DFT results

With PBE0-D3(BJ)//ωB97X-D3(BJ), we obtain for an intermediate in the insertion reaction MoOCl₃ + SiCl₂ → MoO(SiCl₃)Cl₂ in the gas phase (doublet, with both the old and the new bonds) (remark: not checked against measurements) an enthalpy at 298 K relative to the separated reactants of -140.0 kJ/mol.
With r2SCAN on HSE06 geometries, we obtain for an As atom occupying an Al lattice site in corundum (alumina) (charge -3, spin 1/2, about C1 symmetry, nucleus: O with 3 Al at 1.77 to 1.91 Å and 1 As at 2.01 Å, 2.01 Å from the atom with the most spin) (remark: this charge is never the stable one) a quadrupole coupling eQVzz/h of ¹⁷O of -1.70 MHz and a net spin on the atom (in its Voronoi cell) of 0.055 electrons.
Calculations on the initial uptake of SnCl4 with no inhibitor on bare Si(100), with buckled dimers (p(2×2)) versus amorphous Si2N2O with 1.7 NH2, 3.4 OH and 3.4 NH per nm² (partial pressure of the precursor: 10 Pa) with transition-state theory on rev-vdW-DF2//r2SCAN+rVV10 (no better than guessing on published processes) (remark: this method missed its lab check on sticking probabilities; first steps on ideal surfaces, not a film's selectivity; one patch of a glass that a learned potential made; the slab has a lower form; this approach missed its lab check on selectivity; uptake on Si2N2O may be too high; uptake on bare Si may be too high) yield a log10 of the uptake rate on bare Si over that on Si2N2O (250 °C) of 3.3, a log10 of the uptake rate on bare Si over that on Si2N2O (400 °C) of 3.5 and a log10 of the uptake rate on bare Si over that on Si2N2O (550 °C) of 3.7.
Calculations on the reaction CH2OH* → CH2* + OH* on Al/Ir-terminated IrAl(110) with harmonic transition-state theory on rev-vdW-DF2 (remark: this method missed its lab check on barriers) yield a log10 of the forward rate constant in s⁻¹ (200 °C) of 8.9, a log10 of the forward rate constant in s⁻¹ (300 °C) of 9.7, a log10 of the forward rate constant in s⁻¹ (400 °C) of 10.2 and a log10 of the backward rate constant in s⁻¹ (300 °C, per site at unit coverages) of 6.1.